Computed values

cubic Y2ZnSe4 (Fd-3m) | GGA-PBE | Voigt–Reuss–Hill shear modulus: 23.36 GPa | Young's modulus (Voigt–Reuss–Hill average): 61.42 GPa | elastic stiffness c11: 80.11 GPa | elastic stiffness c12: 42.82 GPa | elastic stiffness c44: 27.16 GPa | Hill-averaged Poisson ratio: 0.315
monoclinic InGa3Al3P7 (Cm) | GFN1-xTB (tight binding) | Voigt–Reuss–Hill shear modulus: 35.91 GPa | Young's modulus (Voigt–Reuss–Hill average): 92.15 GPa | Hill-averaged Poisson ratio: 0.283 | empirical Vickers hardness estimate: 5.423 GPa
orthorhombic Ni2GaSb (Pmn2_1) | PET-OMat-S (machine-learned potential) | Voigt–Reuss–Hill shear modulus: 33.93 GPa | Young's modulus (Voigt–Reuss–Hill average): 91.39 GPa
kesterite Ag2ZnSiSe4 | GGA-PBE | Voigt–Reuss–Hill shear modulus: 17.32 GPa | Young's modulus (Voigt–Reuss–Hill average): 46.72 GPa | elastic stiffness c11: 69.86 GPa | elastic stiffness c12: 44.11 GPa | elastic stiffness c13: 43.66 GPa
GaAlPSb (R3m) | PET-MAD-S 1.6 (machine-learned potential) | Voigt–Reuss–Hill shear modulus: 33.42 GPa | Young's modulus (Voigt–Reuss–Hill average): 85.08 GPa | elastic stiffness c11: 111.5 GPa | elastic stiffness c12: 41.01 GPa | elastic stiffness c13: 31.56 GPa | elastic stiffness c33: 131.5 GPa
monoclinic TiSn3S4Te2Se2 (Cm) | PET-OMat-S (machine-learned potential) | Voigt–Reuss–Hill shear modulus: 14.81 GPa | Young's modulus (Voigt–Reuss–Hill average): 37.77 GPa | highest Gamma-point phonon wavenumber of the calculated cell: 314.3 cm⁻¹ | enthalpy of mixing ΔH_mix from the R3m end members TiSn3S4Te4 and TiSn3S4Se4: -5.624 meV per atom
rhombohedral Sc2InGaO6 (R3) | MACE-MPA-0 (machine-learned potential) | Voigt–Reuss–Hill shear modulus: 71.55 GPa | Young's modulus (Voigt–Reuss–Hill average): 187.8 GPa | highest Gamma-point phonon wavenumber of the calculated cell: 612.0 cm⁻¹ | enthalpy of mixing ΔH_mix from the R-3 end members ScInO3 and ScGaO3: 8.323 meV per atom | Hill-averaged Poisson ratio: 0.312 | aggregate compressional wave velocity V_P: 7.086 km/s
Cs2Pb2Cl3Br3 (Amm2) | PET-MAD-S 1.6 (machine-learned potential) | Voigt–Reuss–Hill shear modulus: 8.58 GPa | Young's modulus (Voigt–Reuss–Hill average): 22.66 GPa
trigonal MgCdZn4O6 (P3m1) | GGA-PBEsol | Voigt–Reuss–Hill shear modulus: 34.10 GPa | Young's modulus (Voigt–Reuss–Hill average): 94.13 GPa | elastic stiffness c11: 178.4 GPa | elastic stiffness c12: 106.9 GPa
ZrSnGeSiO8 (I-4) | rigid-ion Morse (force field) | Voigt–Reuss–Hill shear modulus: 87.80 GPa | Young's modulus (Voigt–Reuss–Hill average): 232.1 GPa | elastic stiffness c11: 423.8 GPa | elastic stiffness c12: 247.7 GPa | elastic stiffness c13: 111.6 GPa | elastic stiffness c33: 273.1 GPa
orthorhombic AgCuAl (Imm2) | PET-MAD-S 1.6 (machine-learned potential) (remark: doubtful) | Voigt–Reuss–Hill shear modulus: 42.46 GPa | Young's modulus (Voigt–Reuss–Hill average): 112.6 GPa | Hill-averaged Poisson ratio: 0.326 | aggregate compressional wave velocity V_P: 4.634 km/s | isotropic aggregate V_S: 2.353 km/s | Θ_D (elastic): 323.3 K
triclinic SnGe2S2O4 (P1) | MACE-MPA-0+D3(BJ) (machine-learned potential) | Voigt–Reuss–Hill shear modulus: 17.86 GPa | Young's modulus (Voigt–Reuss–Hill average): 46.13 GPa | highest Gamma-point phonon wavenumber of the calculated cell: 786.1 cm⁻¹ | enthalpy of mixing ΔH_mix from the C2 end members SnGe2O6 and SnGe2S6: 20.98 meV per atom | Hill-averaged Poisson ratio: 0.291 | aggregate compressional wave velocity V_P: 3.841 km/s
rhombohedral MnFeCo6Si8 (R3) | PET-OMat-S (machine-learned potential) | Voigt–Reuss–Hill shear modulus: 115.5 GPa | Young's modulus (Voigt–Reuss–Hill average): 293.4 GPa | elastic stiffness c11: 366.8 GPa | elastic stiffness c12: 133.8 GPa | elastic stiffness c13: 137.3 GPa | elastic stiffness c33: 364.4 GPa
Hg3ZnSe2Te2 (Pm) | PET-MAD-S 1.6 (machine-learned potential) | Voigt–Reuss–Hill shear modulus: 15.01 GPa | Young's modulus (Voigt–Reuss–Hill average): 40.36 GPa | Hill-averaged Poisson ratio: 0.344 | aggregate compressional wave velocity V_P: 2.942 km/s | isotropic aggregate V_S: 1.433 km/s | Θ_D (elastic): 153.1 K
K6Cl5Br (C2/m) | PET-OMat-S (machine-learned potential) | Voigt–Reuss–Hill shear modulus: 8.85 GPa | Young's modulus (Voigt–Reuss–Hill average): 22.30 GPa
monoclinic Ga2Al3P2As3 (Cm) | PET-OMat-S (machine-learned potential) | Voigt–Reuss–Hill shear modulus: 42.37 GPa | Young's modulus (Voigt–Reuss–Hill average): 105.7 GPa
orthorhombic Pb5S4Se (Immm) | PET-OMat-S (machine-learned potential) | Voigt–Reuss–Hill shear modulus: 25.06 GPa | Young's modulus (Voigt–Reuss–Hill average): 64.28 GPa | Hill-averaged Poisson ratio: 0.282 | aggregate compressional wave velocity V_P: 3.328 km/s | isotropic aggregate V_S: 1.833 km/s | Θ_D (elastic): 201.1 K
trigonal Al6Co2Ni (P-31m) | PET-OMat-S (machine-learned potential) | Voigt–Reuss–Hill shear modulus: 47.73 GPa | Young's modulus (Voigt–Reuss–Hill average): 125.8 GPa | highest Gamma-point phonon wavenumber of the calculated cell: 345.4 cm⁻¹ | enthalpy of mixing ΔH_mix from the P-3m1 end members Al2Ni and Al2Co: 7.825 meV per atom | Hill-averaged Poisson ratio: 0.318 | aggregate compressional wave velocity V_P: 6.260 km/s
tetragonal NaYBi (I4/mmm) | MACE-MPA-0 (machine-learned potential) | Voigt–Reuss–Hill shear modulus: 23.31 GPa | Young's modulus (Voigt–Reuss–Hill average): 57.36 GPa | elastic stiffness c11: 67.62 GPa | elastic stiffness c12: 32.22 GPa | elastic stiffness c13: 10.53 GPa | elastic stiffness c33: 77.82 GPa
PbCdTe2 (R-3m) | PET-OMat-S (machine-learned potential) | Voigt–Reuss–Hill shear modulus: 14.93 GPa | Young's modulus (Voigt–Reuss–Hill average): 39.91 GPa | elastic stiffness c11: 58.93 GPa | elastic stiffness c12: 30.88 GPa | elastic stiffness c13: 31.54 GPa | elastic stiffness c33: 60.14 GPa
monoclinic ScInAl2N4 (Pm) | GGA-PBE | Voigt–Reuss–Hill shear modulus: 73.55 GPa | Young's modulus (Voigt–Reuss–Hill average): 190.4 GPa | highest Gamma-point phonon wavenumber of the calculated cell: 689.0 cm⁻¹
monoclinic LiSbSe2 (P2_1/m) | PET-OMat-S (machine-learned potential) (remark: doubtful) | Voigt–Reuss–Hill shear modulus: 16.59 GPa | Young's modulus (Voigt–Reuss–Hill average): 43.27 GPa | highest Gamma-point phonon wavenumber of the calculated cell: 225.2 cm⁻¹ | Hill-averaged Poisson ratio: 0.304 | aggregate compressional wave velocity V_P: 3.460 km/s | isotropic aggregate V_S: 1.836 km/s
monoclinic La2TaSbO8 (Cm) | SevenNet-0 (machine-learned potential) | Voigt–Reuss–Hill shear modulus: 60.14 GPa | Young's modulus (Voigt–Reuss–Hill average): 155.0 GPa | highest Gamma-point phonon wavenumber of the calculated cell: 771.8 cm⁻¹ | Hill-averaged Poisson ratio: 0.289 | aggregate compressional wave velocity V_P: 5.388 km/s | isotropic aggregate V_S: 2.935 km/s
rhombohedral Cd2Zn2Te3Se (R3m) | MACE-MPA-0+D3(BJ) (machine-learned potential) | Voigt–Reuss–Hill shear modulus: 14.66 GPa | Young's modulus (Voigt–Reuss–Hill average): 39.67 GPa | elastic stiffness c11: 68.80 GPa | elastic stiffness c12: 34.91 GPa | elastic stiffness c13: 29.14 GPa | elastic stiffness c33: 82.47 GPa